According to r²SCAN, an O atom (bonded to 1 In and 3 Ga; 3.27 Å from the defect) at an O vacancy (charge +2; the missing O was bonded to 1 In and 2 Ga; nearest metals In at 1.8 Å, Ga at 1.9 Å, Ga at 2.2 Å, Ga at 3.5 Å and Zn at 3.7 Å) in amorphous In-Ga-Zn-O (In:Ga:Zn = 1:2:1) (remark: such values missed their lab check; a learned potential made the glass; includes a lasting rearrangement of the glass; the sign means little, as η is near 1) has a ¹⁷O quadrupole coupling C_Q (eQV_zz/h) of 2.65 MHz and a ηQ of 0.99. According to r²SCAN, an O atom (bonded to 2 Ga and 1 Zn at 1.87 to 2.03 Å) in InGaZnO4 (amorphous, low density, 4.75 g/cm³) (defect-free, melt-quenched sample 5) (remark: such values missed their lab check; a learned potential made the glass; the sign means little, as η is near 1) has a ¹⁷O quadrupole coupling C_Q (eQV_zz/h) of 5.13 MHz and a ηQ of 0.99.